DFT results

Within r²SCAN, tetragonal Ir2NdP2 (space group P4/nmm, no. 129) is found to have a ρ(300 K) of 33 μΩ-cm.
A (112) slab of tetragonal Si2BAs (space group I-42d, no. 122) was studied in r2SCAN+rVV10, where its surface energy γ equals 1.6 J m-2.
A (0001) slab of trigonal GaInSeS (space group P-3m1, no. 164) was studied in r2SCAN+rVV10, where its IP equals 5.8 eV.
Within G0W0@r2SCAN, trigonal Al2SrSi2 (space group P-3m1, no. 164) is found to have a G0W0 electron lifetime at 2 eV of 13.2 fs, a G0W0 electron inelastic mean free path at 2 eV of 8.8 nm, a G0W0 electron inelastic mean free path at 5 eV of 2.63 nm, a G0W0 hole lifetime at 2 eV of 8.2 fs and a hole λ_inel (2 eV, G₀W₀) of 4.2 nm.
Within r²SCAN, hexagonal Ga2Mg3La (space group P6/mmm, no. 191) is found to have an average volume per atom of 23 Å³/atom.
Within r2SCAN+rVV10, with independent particles, orthorhombic HgY3Te2 (space group Immm, no. 71) is found to have an extinction coefficient k of the film at 365 nm of 1.71 and a refractive index n of the film at 365 nm of 2.41.
Within PBEsol, from the optical spectrum, Sc2Zr3N4 (space group P-3m1) (wavelength: 633, thickness: 10) is found to have an intraband plasma energy ħω_p of 2.60 eV.
monoclinic V2Cd2O7 (space group C2/m, no. 12) was studied in r²SCAN, where its calculated band-gap energy equals 2.9 eV.
rhombohedral W2TiLa2Na2O12 (space group R-3, no. 148) (no spin) was studied in r²SCAN, where its calculated band-gap energy equals 3.5 eV.
Within r2SCAN+U, SrCu3Sn4O12 (space group Im-3) is found to have a density of 6.88 g/cm^3 and a signed distance to the hull of all other phases (positive above) of 10 meV/atom.
Within r²SCAN, a (11-20) slab of hexagonal Zn2Pd3Sr (space group P6/mmm, no. 191) is found to have a surface energy γ of 1.2 J m-2.
hexagonal Sn3BaO4 (space group P-62c, no. 190) was studied in r²SCAN, where its density equals 5.92 g/cm^3 and its cohesive energy equals 4.72 eV/atom.